Calculated properties

Task: estimate the DFT-PBEsol result for Zr4W (space group I4/m).
Answer: electronic density of states near the Fermi level (within about 0.2 eV) 1.227 states/eV per atom, Voigt–Reuss–Hill shear modulus 41.64 GPa, E_VRH 110.5 GPa, elastic modulus C11 154.9 GPa, elastic modulus C12 79.73 GPa and elastic modulus C13 73.77 GPa

Q: What does DFT-PBEsol give for MgMnCo2 (space group P4/mmm) (-1.5% isotropic strain within the (001) plane)?
A: The electronic density of states near the Fermi level (within about 0.2 eV) is 0.740 states/eV per atom, the mean Fermi speed is 2.149 10⁵ m/s, the spin polarization around the Fermi energy is 67.94 %, the largest local magnetic moment (spin contribution) is 1.928 μB, the strain energy is 3.833 meV per atom and the mean biaxial stress (tension positive) is -3.445 GPa.

Task: estimate the hybrid DFT (HSE06) result for Cu3SbSe4 (space group P-43m).
Answer: electronic density of states near the Fermi level (within about 0.2 eV) 0.146 states/eV per atom

Q: What does LAK give for IrPdCuAl (space group F-43m) (-1% strain applied along the [110] axis)?
A: The electronic density of states near the Fermi level (within about 0.2 eV) is 0.351 states/eV per atom and the mean Fermi speed is 5.848 10⁵ m/s.

Task: estimate the r2SCAN+D3(BJ)-ATM result for C54 titanium digermanide (-2% isotropic strain within the (100) plane).
Answer: electronic density of states near the Fermi level (within about 0.2 eV) 0.305 states/eV per atom, strain energy 13.23 meV per atom and mean biaxial stress (tension positive) -7.114 GPa

Task: estimate the hybrid DFT (HSE06) result for Nb2Ti3Ir (space group R-3m) (in the Zr2Ti3Ir lattice).
Answer: electronic density of states near the Fermi level (within about 0.2 eV) 0.632 states/eV per atom

Q: What does hybrid DFT (HSE06) give for Co2PbGe2 (space group P-3m1)?
A: The electronic density of states near the Fermi level (within about 0.2 eV) is 0.413 states/eV per atom, the elastic modulus C11 is 117.8 GPa, the elastic modulus C12 is 130.6 GPa, the elastic modulus C13 is 68.64 GPa, the elastic modulus C33 is 389.6 GPa and the elastic modulus C44 is 48.45 GPa.

Q: What does r2SCAN+SOC give for Mg2NbZn3 (space group P4/mmm)?
A: The electronic density of states near the Fermi level (within about 0.2 eV) is 0.379 states/eV per atom.

Task: estimate the rSCAN result for Ga4N3Sb (space group P3m1).
Answer: electronic density of states near the Fermi level (within about 0.2 eV) 0.113 states/eV per atom

Task: estimate the WC result for Ba2Mn2FeCoP4 (space group C222) (at p = 9 GPa).
Answer: electronic density of states near the Fermi level (within about 0.2 eV) 0.642 states/eV per atom

Q: What does AM05 give for TiMoN2 (space group Pnnm)?
A: The electronic density of states near the Fermi level (within about 0.2 eV) is 0.394 states/eV per atom.

Q: What does DFT (LDA) give for ScNbGe (space group P4/nmm)?
A: The electronic density of states near the Fermi level (within about 0.2 eV) is 1.048 states/eV per atom.